First-principles data

Formula & Symmetry & Theory & Remark & Result \\
\hline
orthorhombic Zr2NiRh & Amm2 & DFT-r2SCAN & - & average QTAIM charge of Zr 1.52 e; average QTAIM charge of Ni -1.31 e; average QTAIM charge of Rh -1.74 e \\
tetragonal ThMgSn & I4/mmm & DFT-r2SCAN & - & L* value 77; colour parameter a* 1; CIELAB b* 0.00; CIE 1976 a,b chroma 1 \\
CaLaZnSi3 & Fmmm & DFT-r2SCAN & - & plasma frequency 2.67 eV; rms band velocity at the Fermi level 4.20 ×10⁵ m/s; figure of merit ρ0λ 31.5 ×10⁻¹⁶ Ω m²; minimum plasma frequency 2.48 eV; largest principal value of ωp 2.88 eV; resistivity–mean free path product along the best axis 28.7 ×10⁻¹⁶ Ω m² \\
monoclinic NaPt(SO4)2 & C2/m & r²SCAN shifted to the HSE06 gap & - & index of refraction at 589 nm for light polarized 35° from the c-axis 1.83; refractive index n along [010] at λ = 589 nm 1.89; principal refractive index at 589 nm (38° from a) 1.90 \\
tetragonal Ca2Pt4Ge3Bi & P-4m2 & DFT-r2SCAN & - & average Bader volume of Ca 14.0 Å^3; average Bader volume of Pt 25.1 Å^3; average Bader volume of Ge 16.9 Å^3; average Bader volume of Bi 23.3 Å^3 \\
Mg2PdAg & P4/mmm & DFT-r2SCAN & metallic, and in good metals electrons carry most of the heat & Pugh's ductility index (B/G) 2.63; speed of longitudinal sound waves 4.41 km s⁻¹; S-wave velocity VS 2.21 km s⁻¹; mean sound velocity vm 2.48 km s⁻¹; Debye characteristic temperature 288 K; minimum lattice thermal conductivity 0.75 W/mK \\
tetragonal HfIr4Sn6 & I-42m & DFT-r2SCAN & - & maximum ρλ over the transport axes 36.2 ×10⁻¹⁶ Ω m² \\
cubic MnIr7 & Fm-3m & DFT-r2SCAN & - & main component Vzz of the EFG tensor at Mn -1.71 ×10²¹ V/m²; asymmetry parameter of the electric field gradient at Mn 0.00; unsigned quadrupole coupling constant (QCC) of Mn 13.7 MHz; highest pure quadrupole resonance frequency of manganese 4.10 MHz \\
tetragonal Cu2TiSn & P4/mmm & DFT-r2SCAN & - & average QTAIM charge of Cu -0.45 e; average QTAIM charge of Ti 1.28 e; average QTAIM charge of Sn -0.39 e \\
orthorhombic Rb2AuBr & Cmcm & r²SCAN+rVV10 & - & rubidium 4p occupation number per atom 6.0; centre of gravity of the occupied Rb 4p states with respect to the top of the valence band -11.71 eV; gold 5d occupation number per atom 9.9; centre of gravity of the occupied Au 5d states with respect to the top of the valence band -2.95 eV; bromine 4p occupation number per atom 5.8; centre of gravity of the occupied Br 4p states with respect to the top of the valence band -3.44 eV \\
orthorhombic Y2NiC4 & Ibam & DFT-r2SCAN & - & ε1 at 633 nm 2.2; imaginary permittivity ε″ at 633 nm 12 \\
hexagonal YPt2Zn3 & P6/mmm & DFT-r2SCAN & - & spectral extent of optical hyperbolicity 0.00 eV; average interband contribution to Im(ε) in the 800–2500 nm range 25 \\